Computed values

Within r2SCANh, Zn3TeS2 [No. 9] is found to have a net magnetization of 0.0 Bohr magnetons per atom.